{"formula": "initially bare GaAs(110) surface at HCl coverage of 8.9 nm⁻²", "case": "cell area 1.35 nm²", "xc": "HSE06//r2SCAN+rVV10", "remark": "a rebuilt layer, which a real surface needn't reach; r2SCAN+rVV10 missed its lab check on level shifts", "change in the vacuum level from the unmodified surface, with potentials aligned deep in the slab [eV]": 0.38}
{"formula": "a rearranged form of bare monoclinic ZrO2(001), after adsorbing 5.6 HCl per nm²", "case": "1.07 nm² cell", "xc": "rev-vdW-DF2//r2SCAN+rVV10", "remark": "a rebuilt layer, which a real surface needn't reach", "change in the vacuum level from the unmodified surface, with potentials aligned deep in the slab [eV]": 0.17}
{"formula": "initially bare Si(111), with adatoms and rest atoms (2×2), after adsorbing 10.4 I per nm²", "case": "1.53 nm² cell", "xc": "r2SCAN+rVV10", "remark": "a rebuilt layer, which a real surface needn't reach; this method missed its lab check on level shifts", "change in the vacuum level from the unmodified surface, with potentials aligned deep in the slab [eV]": 0.52}
{"formula": "HF-loaded (2.0 per nm²) GaN(101̄0) with one OH bound to each top Ga and one H bound to each top N", "case": "cell area 0.99 nm²", "xc": "RPBE//r2SCAN+rVV10", "remark": "a rebuilt layer, which a real surface needn't reach", "change in the vacuum level from the unmodified surface, with potentials aligned deep in the slab [eV]": -0.38}
{"formula": "initially bare rutile SnO2(110), after adsorbing 1.6 HF per nm²", "case": "1.29 nm² cell", "xc": "r2SCAN+rVV10", "remark": "sensitive to the slab's thickness", "change in the vacuum level from the unmodified surface, with potentials aligned deep in the slab [eV]": 0.05}
{"formula": "(111)-oriented bixbyite-phase Y₂O₃ with HBr adsorbed on its previously bare surface at an areal density of 3.1 nm⁻²", "case": "cell area 1.94 nm²", "xc": "rev-vdW-DF2//r2SCAN+rVV10", "remark": "a rebuilt layer, which a real surface needn't reach", "change in the vacuum level from the unmodified surface, with potentials aligned deep in the slab [eV]": 0.36}
{"formula": "Ge(100) 2×1 with both atoms of every dimer bearing one Cl, and F in place of 3.1 Cl per nm²", "case": "cell area 1.28 nm²", "xc": "RPBE//r2SCAN+rVV10", "remark": "r2SCAN+rVV10 missed its lab check on level shifts", "change in the vacuum level from the unmodified surface, with potentials aligned deep in the slab [eV]": 0.30}
{"formula": "initially bare Si0.5Ge0.5(100), with buckled dimers (p(2×2)), after adsorbing 8.2 H per nm²", "case": "1.23 nm² cell", "xc": "rev-vdW-DF2//r2SCAN+rVV10", "remark": "a rebuilt layer, which a real surface needn't reach; one random arrangement of the alloy; r2SCAN+rVV10 missed its lab check on level shifts", "change in the vacuum level from the unmodified surface, with potentials aligned deep in the slab [eV]": -0.19}
{"formula": "initially bare monoclinic WO3(001), after adsorbing 0.9 HF per nm²", "case": "1.08 nm² cell", "xc": "RPBE//r2SCAN+rVV10", "change in the vacuum level from the unmodified surface, with potentials aligned deep in the slab [eV]": 0.00}
{"formula": "Br-for-H exchanged 4H-SiC(0001̄) (6.1 per nm²) starting from one H on every top C", "case": "cell area 0.98 nm²", "xc": "HSE06//r2SCAN+rVV10", "remark": "on the hexagonally stacked one of this polytype's two terraces; r2SCAN+rVV10 missed its lab check on level shifts", "change in the vacuum level from the unmodified surface, with potentials aligned deep in the slab [eV]": 1.67}
{"formula": "HBr-adsorbed a-Al₂O₃ (2.7 HBr/nm², initially bare surface)", "case": "cell area 1.11 nm²", "xc": "RPBE//r2SCAN+rVV10", "remark": "a rebuilt layer, which a real surface needn't reach; one patch of a glass that a learned potential made", "change in the vacuum level from the unmodified surface, with potentials aligned deep in the slab [eV]": 0.05}
{"formula": "initially bare Cu₂O(111) surface at HCl coverage of 7.3 nm⁻²", "case": "cell area 1.24 nm²", "xc": "HSE06//r2SCAN+rVV10", "remark": "a rebuilt layer, which a real surface needn't reach", "change in the vacuum level from the unmodified surface, with potentials aligned deep in the slab [eV]": 0.41}
{"formula": "diamond(111), with one H on each top C atom, after adsorbing 13.7 H per nm²", "case": "cell area 0.88 nm²", "xc": "r2SCAN+rVV10", "remark": "a rebuilt layer, which a real surface needn't reach; this method missed its lab check on level shifts", "change in the vacuum level from the unmodified surface, with potentials aligned deep in the slab [eV]": -0.07}
{"formula": "initially bare β-Si3N4(10-10), after adsorbing 6.0 H per nm²", "case": "1.32 nm² cell", "xc": "HSE06//r2SCAN+rVV10", "remark": "a rebuilt layer, which a real surface needn't reach", "change in the vacuum level from the unmodified surface, with potentials aligned deep in the slab [eV]": -1.11}
{"formula": "HBr-adsorbed α-quartz SiO₂(0001) (7.0 molecules/nm², initially bare with Si–O–Si termination)", "case": "cell area 1.44 nm²", "xc": "RPBE//r2SCAN+rVV10", "remark": "a rebuilt layer, which a real surface needn't reach", "change in the vacuum level from the unmodified surface, with potentials aligned deep in the slab [eV]": -0.49}
{"formula": "anatase TiO₂(001) − 1.6 O/nm² + 1.6 S/nm² (exchange on the bare surface)", "case": "cell area 1.28 nm²", "xc": "rev-vdW-DF2//r2SCAN+rVV10", "remark": "the starting surface has a lower form", "change in the vacuum level from the unmodified surface, with potentials aligned deep in the slab [eV]": 0.61}